## CuNi$_{2}$Mn [Cmmm]
PBEsol results
remark: not the ground state; doubtful
spin polarisation near the Fermi level: -7.61 %

## Au$_{6}$AgRbS$_{4}$ [Cm]
PBE results
mean distance from the Ag site to its 12 nearest neighbours: 3.401 Å